Computed values

Sc6Ge2PTe3 (C2/m)
functional: r2SCAN
elastic constant (C46): 14.4 GPa

Ba3AgSbO6 (R-3c)
functional: r2SCAN
elastic constant (C11): 150 GPa
elastic constant (C12): 73.7 GPa
elastic constant (C13): 54.4 GPa
elastic constant (C33): 188 GPa
elastic constant (C44): 29.5 GPa
elastic constant (C14): -7.9 GPa

Pd5Ag2Au5 (C2/m)
functional: r2SCAN
elastic constant (C11): 189 GPa
elastic constant (C12): 142 GPa
elastic constant (C13): 135 GPa
elastic constant (C22): 187 GPa
elastic constant (C23): 147 GPa
elastic constant (C33): 186 GPa

Mn3Fe4V6O24 (P-1)
functional: r2SCAN+U
elastic constant (C44): 44.4 GPa
elastic constant (C55): 40.9 GPa
elastic constant (C66): 39.8 GPa
elastic constant (C14): -9.0 GPa
elastic constant (C15): -11.2 GPa
elastic constant (C16): -2.8 GPa

Tl5Nb2S4Br9 (Immm)
functional: r2SCAN+rVV10
elastic constant (C44): 20.1 GPa
elastic constant (C55): 5.5 GPa
elastic constant (C66): 7.8 GPa

Ba8Pt3Au2 (C2/m)
functional: r2SCAN
elastic constant (C11): 38.6 GPa
elastic constant (C12): 13.8 GPa
elastic constant (C13): 15.1 GPa
elastic constant (C22): 32.4 GPa
elastic constant (C23): 17.0 GPa
elastic constant (C33): 35.1 GPa

Y2ScAg6 (C2/m)
functional: r2SCAN
remark: elastically unstable
elastic constant (C11): 141 GPa
elastic constant (C12): 38.0 GPa
elastic constant (C13): 72.9 GPa
elastic constant (C22): 125 GPa
elastic constant (C23): 51.4 GPa
elastic constant (C33): 137 GPa

Hf5C4O (C2/m)
functional: r2SCAN
elastic constant (C46): -2.1 GPa

C20H20I3N4O2Re (P-1)
functional: r2SCAN+rVV10
elastic constant (C45): -1.5 GPa
elastic constant (C46): -0.4 GPa
elastic constant (C56): 2.4 GPa

Zr6Sb2N (C2/m)
functional: r2SCAN
elastic constant (C44): 58.0 GPa
elastic constant (C55): 65.4 GPa
elastic constant (C66): 80.4 GPa
elastic constant (C15): 6.6 GPa
elastic constant (C25): 1.4 GPa
elastic constant (C35): -2.8 GPa

Pd8Bi2P (Immm)
functional: r2SCAN
elastic constant (C11): 203 GPa
elastic constant (C12): 110 GPa
elastic constant (C13): 111 GPa
elastic constant (C22): 177 GPa
elastic constant (C23): 116 GPa
elastic constant (C33): 162 GPa

Mg3HgO4 (Pmn2_1)
functional: r2SCAN
elastic constant (C44): 36.0 GPa
elastic constant (C55): 37.0 GPa
elastic constant (C66): 35.6 GPa